DFT (r2SCAN) predicts that a Mo_Al center in wurtzite AlN (space group P6₃mc) (net charge +3 e) has a Mo-N bond length (3 nearest N atoms) of 1.87 Å, a stretching force constant between molybdenum and each of its 3 nearest nitrogen atoms of 21.0 eV/Å², a d(Mo–N) for the 4th nearest N atom of 1.87 Å and a k_stretch(Mo–N) for the 4th nearest N of 19.4 eV/Å².

DFT (PBEsol) predicts that a Mo_Ga center in wurtzite GaN (net charge +3 e) (remark: from a small supercell, whose images affect the defect strongly) has a Mo-N bond length (4 nearest N atoms) of 1.87 Å and a stretching force constant between molybdenum and each of its 4 nearest nitrogen atoms of 19.1 eV/Å².